Simulation summary

According to HSEsol, Ca2MgAg4Ga3 (P-4m2) has a theoretical band gap of 0.00 eV.
At the LDA level, CaSe4Sr3 (Pm-3m) (under +1.12% shear between [110] and [001]) shows a theoretical smallest direct gap of 2.114 eV.
According to MS-B86bl, Mo3Ti5 (P4/mmm) has a theoretical band gap of 0.00 eV. When Ti0.625Mo0.375 (alloy, bcc, Im-3m) is measured, the band gap is 0 eV (a metal, no gap).
According to mBJ, BaHfAsPO8 (Cm) (+2.4% biaxial strain in the (100) plane) (remark: doubtful) has a hole effective mass m_h* harmonically averaged over directions of 5.865 mₑ.
At the PBEsol level, Cu6Rh (R-3m) shows a formation enthalpy of 0.05 eV/atom.
At the SevenNet-0 (machine-learned potential) level, LiTlTiF6 (P312) (+1.5% biaxial strain in the (0001) plane) shows a volume of 17.1 A^3/atom.
According to HSE12s, AlB2-type niobium diboride (+1.2% biaxial strain parallel to (10-10)) has a theoretical band gap of 0.00 eV. When unstrained NbB2 (AlB2 type, P6/mmm) is measured, the band gap is 0 eV (a metal, no gap).
According to DD-PBE0, C2H6N10S2 (P-1) has a theoretical band gap of 4.40 eV.
According to PBEsol, MnO3Zn2 (P-3m1) has a formation enthalpy of -1.31 eV/atom.
At the HSE06+D3(BJ) level, As4Te3 (R-3m) (under uniaxial strain of +3% in the [0001] direction) (remark: doubtful: the k-mesh, or the interpolation on it, may be too coarse) shows a density of states within about 0.4 eV of the Fermi energy of 0.155 states/eV per atom.
According to r2SCAN, CuNi6Os (P4/mmm) has a bulk modulus B_0 of 241 GPa.
According to PBEsol, CoPd2 (C2/m) (ferromagnetic) has a bulk modulus B_0 of 205 GPa.
According to DD-RSH-CAM, MgSnO2 (I4mm) has a theoretical band gap of 3.73 eV.
At the HSE06 level, HfIr (P4/mmm) shows a density of states within about 0.2 eV of the Fermi energy of 0.483 states/eV per atom and an average band velocity magnitude at E_F of 7.214 10⁵ m/s.
According to HSE06+D3, CBrN (R3m) has a lattice parameter a of 6.593 Å, a c-axis lattice parameter of 5.714 Å, a D_calc of 2.453 g cm⁻³ and a ⟨d_NN⟩ of 1.364 Å. As measured, CBrN (Pmmn) has a density of 2.015 g/cm³ (293 K).
At the rev-vdW-DF2 level, AsCeORu (P4/nmm) shows a net magnetization of 0.16 μB/atom.